Computed values

α-cristobalite SiO2(101) with 4.9 single silanols per nm², Si atom (in C4H12NSi; bonded to N and 2 C, and to O of the surface) of the adsorbed product of the step O-H* + SiMe2(NMe2)2 → O-SiMe2(NMe2)* + HNMe2, coverage 0.61 per nm²
functional: r2SCAN ΔSCF on r2SCAN+rVV10 geometries
remark: its lab check passed, but had no case like this; the product may have lower forms
binding energy E_b of the silicon 2p3/2 level with respect to the vacuum level of the surface without adsorbates (calibrated to one measured line): 107.03 eV
Si 2p3/2 core-level shift with respect to the substrate line: -1.61 eV
Si 2p3/2 XPS shift due to initial-state effects, measured from the substrate's own peak: -1.32 eV
final-state relaxation term in BE(Si 2p3/2) − BE(substrate Si 2p3/2): -0.29 eV

bare Si(100) in the p(2×2) buckled-dimer reconstruction, surface Si atom (bonded to 3 Si, and to Ga of the adsorbate; 0.1 Å below the adsorbate-free surface's top heavy atom) beside intact adsorbed GaMe3, adsorbed at a surface density of 0.85 × 10¹⁴ per cm²
functional: PBEsol ΔSCF on r2SCAN+rVV10 geometries
remark: its lab check passed, but had no case like this; at best metastable, as a reacted form is lower
binding energy E_b of the silicon 2p3/2 level with respect to the vacuum level of the surface without adsorbates (calibrated to one measured line): 103.83 eV
Si 2p3/2 core-level shift with respect to the substrate line: -0.51 eV

clean CoSi2(111) with the surface stacking sequence Si/Co/Si, Si atom (in SiH2; bonded to 2 H, and to Co and 2 Si of the surface) of reacted SiH2I2 (split into SiH2 (on Co and Si) and 2 × I (on Co and Si)), adsorbed at a surface density of 0.91 × 10¹⁴ per cm²
functional: r2SCAN ΔSCF on r2SCAN+rVV10 geometries
remark: its lab check passed, but had no case like this; other products may be lower
Si 2p3/2 XPS peak position on a Fermi-referenced binding-energy scale calibrated with one measured line: 99.42 eV
Si 2p3/2 core-level shift with respect to the substrate line: 0.03 eV
Si 2p3/2 XPS shift due to initial-state effects, measured from the substrate's own peak: -0.09 eV
final-state relaxation term in BE(Si 2p3/2) − BE(substrate Si 2p3/2): 0.12 eV

clean amorphous InGaZnO4, Si atom (in H8NSi3; bonded to 3 H and N; Si-N 1.77 Å) of reacted trisilylamine (split into H8NSi3 (on O and Zn) and H (on Ga)), adsorbed at a surface density of 0.86 × 10¹⁴ per cm²
functional: PBEsol ΔSCF on r2SCAN+rVV10 geometries
remark: its lab check passed, but had no case like this; one small patch, and a learned potential made the glass; other products may be lower
binding energy E_b of the silicon 2p3/2 level with respect to the vacuum level of the surface without adsorbates (calibrated to one measured line): 107.44 eV